First-principles data

Calculations on MgAlCH (space group P4/mmm) with rSCAN (remark: doubtful: it includes the strain energy of another functional's geometry) yield a formation energy of 0.04 eV per atom.

With GGA-PBE, we obtain for trigonal Hg1 Mg1 S2 (space group P3m1, no. 156) (-1% [0001] uniaxial strain) a lattice constant a of 4.159 Å, a lattice constant c of 6.641 Å, a density of 4.823 g/cm³, a mean distance to the nearest neighbour of 2.501 Å, a shortest distance from Mg to its first shell of neighbours of 2.469 Å and a longest distance from Mg to its first shell of neighbours of 2.492 Å.

With DFT-LDA, we obtain for simple cubic Sn an elastic constant C44 of 6.75 GPa and a Poisson's ratio (Hill average) of 0.360. Experiment gives Sn (I41/amd) a Poisson's ratio of 0.34 (298 K).

With DFT-LDA, we obtain for a nanosheet of Hf3 Se4 Te4 Ti1 (using the Hf3ZrSe4Te4 cell parameters) (remark: doubtful) a density of states within about 0.2 eV of the Fermi level of 0.245 states/eV per atom.

Calculations on Mo2Ga5 (space group P4/mbm) (+1.8% shear strain between [100] and [001]) with SevenNet-0 (machine-learned potential) yield an energy relative to the unstrained cell of -9.556 meV/atom and a shear stress of -0.214 GPa.

With GGA-PBE, we obtain for HfZrTiS6 (space group P3m1) a density of states within about 0.2 eV of the Fermi level of 0.343 states/eV per atom.

Calculations on SnGe (space group P2/c) with PET-OMat-S (machine-learned potential) yield a formation energy of 0.15 eV per atom.

With GGA-PBEsol, we obtain for orthorhombic Cu1 Mg1 P1 (space group Pnma, no. 62) (under biaxial strain of +2% in the (100) plane) (remark: without LO-TO splitting) a highest zone-center phonon of 329 cm⁻¹.

With rev-vdW-DF2, we obtain for rhombohedral As2 Ge1 S2 Te2 (space group R-3m, no. 166) a formation energy of -0.07 eV per atom.

Calculations on tetragonal Br2 Cs4 F3 Rb1 (space group P4/mmm, no. 123) with PET-MAD-S 1.6+D3(BJ) (machine-learned potential) yield a lowest optical phonon at the zone centre (negative if imaginary) of -49.63 cm⁻¹.

With GGA-PBE, we obtain for In2Ga3Al3N8 (space group Cm) (+1% uniaxial strain along [001]) an energy relative to the unstrained cell of 0.898 meV/atom and a uniaxial stress, positive in tension of 2.435 GPa.

With GGA-PBEsol, we obtain for tetragonal Cu3 Mn1 N1 (space group P4/mmm, no. 123) (remark: not the ground state) a volume of 11.0 Å³ per atom.